Mg8Ni4B in Fd-3m by r2SCAN -> imaginary part of the dielectric constant due to interband transitions at 3 eV 9.8, imaginary part of the dielectric constant due to interband transitions at 5 eV 3.4
rhombohedral alite (tricalcium silicate) by r2SCAN -> elastic shear modulus 54.2 GPa, elastic modulus 139 GPa, Poisson's ratio (μ) 0.29, density 3.09 g cm⁻³, bulk modulus −V(∂P/∂V) 108 GPa, universal anisotropy factor A_U 0.11 [lab value: density 3.224 g/cm³ (hexagonal); Ca3SiO5 (phase not stated): Young's modulus 135 GPa]
Sr₅Ca₃Mn₇FeO₂₄ in Cm, #8 by r2SCAN+U -> net magnetization 0.18 μB per atom
BaPt₂Si₂ in C2/c, #15 by r2SCAN -> N(E_F) 0.31 per eV per atom
FeTa₃(PO₄)₆ in R3, #146 by r2SCAN+U -> electric field gradient V_zz at Fe 0.45 ×10²¹ V/m², Fe-site field-gradient asymmetry parameter 0.00
AsPSe₃ in Ima2, #46 by r2SCAN+rVV10 -> V/N 38.6 Å3/atom
ScHfCo2 in P4/mmm by r2SCAN -> net magnetization 0.28 μB per atom
BaIrAl₂ in R-3m, #166 by r2SCAN -> absolute value of eQV_zz/h at the aluminum nucleus 16.7 MHz, highest-frequency Al NQR line 5.01 MHz
C₁₄H₁₈BrF₂NO₃ in P2₁, #4 by r2SCAN+rVV10 -> average volume of carbon atoms by Bader partitioning 8.8 Å^3, average volume of hydrogen atoms by Bader partitioning 6.6 Å^3, average volume of oxygen atoms by Bader partitioning 14.9 Å^3, average volume of nitrogen atoms by Bader partitioning 13.3 Å^3, average volume of bromine atoms by Bader partitioning 38.3 Å^3, average volume of fluorine atoms by Bader partitioning 15.8 Å^3
MgTa₃Ru₄ in Pmmm, #47 by r2SCAN -> elastic modulus c44 124 GPa, elastic modulus c55 116 GPa, elastic modulus c66 107 GPa
VSe₄Br in C2/c, #15 by r2SCAN+rVV10 shifted to the HSE06 gap -> index of refraction at 589 nm for light polarized 3° from the c-axis 2.52, real part of the refractive index for E ∥ b at 589 nm 3.37, 589 nm index of refraction with vibration direction approximately normal to (100) 4.38
Lu₂Mo₃Si₄ in Pnma, #62 by r2SCAN -> average volume of lutetium atoms by Bader partitioning 13.7 Å^3, average volume of molybdenum atoms by Bader partitioning 16.4 Å^3, average volume of silicon atoms by Bader partitioning 17.2 Å^3